Computed values

| compound | space group | case | method | result |
|---|---|---|---|---|
| FePdNi₄ (110) surface | C2/m | 9.6 Å film | r2SCAN | density of states within about 0.2 eV of the Fermi level 0.811 states/eV per atom; spin polarisation near the Fermi level -63.96 %; largest spin moment on one atom 3.273 μB |
| Zn₃CdSTe₃ | R3m | - | HSE06 | formation energy -0.6 eV/atom |
| TiRu₂Pt₂Al₃ (110) surface | P4mm | 6.5 Å film | PBEsol | density of states within about 0.2 eV of the Fermi level 0.445 states/eV per atom |
| LaZrNi₂Ge₂ | P3̄m1 | neutral missing Ge atom, 24-atom cell | HSE06 | density of states within about 0.4 eV of the Fermi level 0.415 states/eV per atom |
| YMnAu4 | P4/mmm | (110) surface, 7.5 Å film | PBEsol | surface energy 1.0 J/m2 |
| Ni2SiO4 | Fd-3m | Na substituting for Ni, 1 in 16 | r2SCAN | lattice constant a 8.048 Å; mean distance from the doped site to its 6 nearest neighbours 2.183 Å; change in volume per atom 0.229 % |
| Bi₂Sb₂Te₃ | R3̄m | As substituting for Bi, 1 in 8 | r2SCAN | substitution energy 0.1 eV |
| Y₄Al₃Zn₃ | Amm2 | - | PET-MAD-S 1.6 (machine-learned potential) | transverse speed of sound in a polycrystal 2.930 km/s; elastic Debye temperature 345.0 K |